First-principles data

crystal & symmetry & theory & remark & result \\
\hline
V$_8$O & P4$_2$/mnm & r2SCAN+rVV10//rev-vdW-DF2 & not checked against measurements; open d shells are described poorly without a U & harmonic enthalpy of formation at 298 K (from solid V and O2 gas at 1 bar) -0.556 eV/atom \\
C15 ScAl$_2$ & - & RPBE//rev-vdW-DF2 & - & harmonic enthalpy of formation at 298 K -0.476 eV/atom \\
Ta2P & Pnnm & RPBE//rev-vdW-DF2 & not checked against measurements & harmonic enthalpy of formation at 298 K (from solid Ta and black phosphorus) -0.733 eV/atom \\
HfB12 & Fm-3m & r2SCAN+rVV10//rev-vdW-DF2 & not checked against measurements & harmonic enthalpy of formation at 298 K -0.203 eV/atom \\
MoAl$_5$ & P6$_3$22 & r2SCAN+rVV10//rev-vdW-DF2 & - & harmonic enthalpy of formation at 298 K -0.261 eV/atom \\
molybdenum(IV) bromide & C2/m & RPBE//rev-vdW-DF2 & not checked against measurements; open d shells are described poorly without a U & harmonic enthalpy of formation at 298 K (from solid Mo and Br2 gas at 1 bar) -0.444 eV/atom \\
epsilon-zirconium(II) hydride & - & r2SCAN+rVV10//rev-vdW-DF2 & not checked against measurements & harmonic enthalpy of formation at 298 K (from solid Zr and H2 gas at 1 bar) -0.635 eV/atom \\
HfBr3 & P63/mcm & RPBE//rev-vdW-DF2 & not checked against measurements; has imaginary modes; open d shells are described poorly without a U & harmonic enthalpy of formation at 298 K (from solid Hf and Br2 gas at 1 bar) -1.267 eV/atom \\
Sc$_7$Cl$_{12}$ & R-3 & RPBE//rev-vdW-DF2 & not checked against measurements; has imaginary modes; its phonons are doubtful; open d shells are described poorly without a U & harmonic enthalpy of formation at 298 K (from solid Sc and Cl2 gas at 1 bar) -1.664 eV/atom \\
Pt3Si & C2/m & r2SCAN+rVV10//rev-vdW-DF2 & - & harmonic enthalpy of formation at 298 K -0.527 eV/atom \\
alpha-B2O3 & P3121 & RPBE//rev-vdW-DF2 & not checked against measurements; has imaginary modes & harmonic enthalpy of formation at 298 K (from α-boron and O2 gas at 1 bar) -2.182 eV/atom \\
C54-titanium disilicide & - & RPBE//rev-vdW-DF2 & - & harmonic enthalpy of formation at 298 K -0.523 eV/atom \\
γ-copper monobromide & - & optB88-vdW//rev-vdW-DF2 & not checked against measurements & harmonic enthalpy of formation at 298 K (from solid Cu and Br2 gas at 1 bar) -0.445 eV/atom \\
Ir2Zn11 & I-43m & rev-vdW-DF2 & not checked against measurements & harmonic enthalpy of formation at 298 K -0.180 eV/atom \\
B20 cobalt monosilicide & P2$_1$3 & optB88-vdW//rev-vdW-DF2 & - & harmonic enthalpy of formation at 298 K -0.477 eV/atom \\
hafnium(IV) bromide & C2/c & RPBE//rev-vdW-DF2 & not checked against measurements; has imaginary modes & harmonic enthalpy of formation at 298 K (from solid Hf and Br2 gas at 1 bar) -1.378 eV/atom \\
CrB-type ZrAl & Cmcm & r2SCAN+rVV10//rev-vdW-DF2 & - & harmonic enthalpy of formation at 298 K -0.527 eV/atom \\
W$_3$O$_8$ & Pbam & optB88-vdW//rev-vdW-DF2 & not checked against measurements & harmonic enthalpy of formation at 298 K (from solid W and O2 gas at 1 bar) -2.333 eV/atom \\
Nb$_7$P$_4$ & C2/m & r2SCAN+rVV10//rev-vdW-DF2 & not checked against measurements & harmonic enthalpy of formation at 298 K (from solid Nb and black phosphorus) -0.991 eV/atom \\
Hf2Al & I4/mcm & optB88-vdW//rev-vdW-DF2 & - & harmonic enthalpy of formation at 298 K -0.256 eV/atom \\
palladium triphosphide & Im-3 & optB88-vdW//rev-vdW-DF2 & not checked against measurements; counts from a falsely ferromagnetic state of an element & harmonic enthalpy of formation at 298 K (from solid Pd and black phosphorus) -0.249 eV/atom \\
tungsten(VI) fluoride & Pnma & optB88-vdW//rev-vdW-DF2 & not checked against measurements; has imaginary modes & harmonic enthalpy of formation at 298 K (from solid W and F2 gas at 1 bar) -2.825 eV/atom \\
beta-Si3N4 & P63/m & r2SCAN+rVV10//rev-vdW-DF2 & not checked against measurements; has imaginary modes & harmonic enthalpy of formation at 298 K (from solid Si and N2 gas at 1 bar) -1.313 eV/atom \\
Co3Si & P63/mmc & rev-vdW-DF2 & - & harmonic enthalpy of formation at 298 K -0.265 eV/atom \\